DFT results

When Hf₀.₅Zr₀.₅O₂:Sn (polar orthorhombic, Pca2_1) with Sn on 6.25% of cation sites and 3.12% of O sites vacant, the vacancies uncompensated (zero pressure, single Hf₁₅Zr₁₅Sn₂O₆₂ SQS realization, uniform (no nucleation or domain walls) switching through the tetragonal phase) is calculated with LDA (remark: not checked against measurements; the tetragonal structure is distorted), the switching barrier is 63.1 meV per formula unit, the energy of the reversed state relative to the start, with the dopants left in place is 58.4 meV per formula unit and the spontaneous polarization (half the charge switched along c) is 47.2 μC/cm².

When CH₃CH₂I* → CH₂CH₂I* + H* on Ru(0001) already carrying 5.9 × 10¹⁴ CH₃/cm² (supercell area of 1.02 nm²) is calculated with optB88-vdW//rev-vdW-DF2 (remark: not checked against measurements; an adsorbed state may be short-lived), the reaction energy (each species adsorbed separately) is 0.24 eV.

When *Al(C₂H₅)₃Cl + *Rh(PF₃)₂ → *Al(C₂H₅)₂Cl + *Rh(C₂H₅)(PF₃)₂ on the mixed Al/Rh-terminated RhAl(110) surface is calculated with optB88-vdW//rev-vdW-DF2 (remark: the same calculation in rev-vdW-DF2 missed its lab check; only an estimate, as no saddle converged; further bonds break past the saddle), the activation barrier from the separately adsorbed reactants is 1.04 eV.

We ran rev-vdW-DF2//r2SCAN+rVV10 on Mo(110) with 21.5 × 10¹⁴ F atoms/cm² adsorbed onto its 0.5 ML (2×1) phase of threefold-hollow O (1.12 nm² supercell) (remark: a rebuilt layer, which a real surface needn't reach; r2SCAN+rVV10 missed its lab check on level shifts) and found that its work function is 6.63 eV and its change in work function from the unmodified surface is 1.30 eV.

When an extra Cu atom in amorphous sp²-bonded BN (EF − E_VBM = Eg/2) is calculated with PBEsol on r2SCAN geometries (remark: not checked against measurements; the glass is a bond-switching model; the guest binds to a flaw of the glass in some cells), the most stable charge state is 1 e.

We ran PBE0-D3(BJ)//ωB97X-D3(BJ) on the gas-phase dissociative electron attachment e⁻ + ZrCpBr → ZrBr⁻ + Cp (remark: not checked against measurements) and found that its thermochemical threshold energy at 0 K is 3.94 eV.

When the gas-phase dissociation Ni(MeCp)(OH)⁻ → Ni(MeCp) + OH⁻ is calculated with ωB97M-V//ωB97X-D3(BJ) (remark: not checked against measurements; the double hybrid and the other functionals disagree), the dissociation energy at 0 K is 3.32 eV.

When carbon incorporated on the oxygen sublattice in MgO is calculated with HSE (remark: the host's gap may be too narrow), the transition level above valence band (-1/-2) is 4.86 eV and the transition level below conduction band (-1/-2) is 1.68 eV.

We ran r2SCAN+rVV10 on a gain peak (mostly the O-H stretch of weakly hydrogen-bonded OH bonded to Si; the 2nd highest in wavenumber of 4 such) in the infrared difference spectrum (after less before, reacting groups only, field normal to the surface, 20 cm-1 line width) of the step O-H* + MoOCl4 → O-MoOCl3* + HCl on α-cristobalite SiO2(101) with 4.9 single silanols per nm² (1.6 nm² cell) (remark: such values missed their lab check in r2SCAN+rVV10; the product may have lower forms) and found that its harmonic wavenumber is 3749 cm-1.

We ran r2SCAN+rVV10 on a freestanding ZrO₂ membrane with (101) faces and 3 cation layers, derived from the tetragonal P42/nmc polymorph (indices referred to a 3.6 × 3.6 × 5.2 Å cell, in-plane lattice parameters optimized, as-cut areas used, clean surfaces) (remark: this method missed its lab check; the film left that phase as it relaxed, and what it became depends on the search) and found that its change from the bulk in the spacing between cation layers 1 and 2 (counted from the surface, mean of both faces) is 2.9 %.

We ran rev-vdW-DF2 with HSE06 band edges on arsenic incorporated on the indium sublattice in GaInO₄Zn (space group R3m) (atoms exchanged with reservoirs of the pure elements) (remark: not checked against measurements) and found that its formation energy with Fermi level in mid gap is 0.59 eV and its most stable charge with Fermi level in mid gap is 2 e.

When a Ga atom (bonded to 5 O; 2.42 Å from the defect) at interstitial H (charge +1; as a hydroxyl; nearest metals Ga at 2.4 Å, Zn at 2.5 Å, Ga at 2.5 Å, Ga at 2.8 Å and In at 2.9 Å) in amorphous 2:2:1 indium-gallium-zinc oxide is calculated with r²SCAN (remark: not checked against measurements; a learned potential made the glass; includes a lasting rearrangement of the glass; without the cell's charged background, about 0.2 eV higher per unit of positive charge; with the core hole its sign may differ), the initial-state Ga 1s binding-energy shift (relative to its element's mean in the defect-free film) is -0.01 eV and the initial-state Ga 1s binding-energy shift (relative to the same atom without the defect) is 0.31 eV.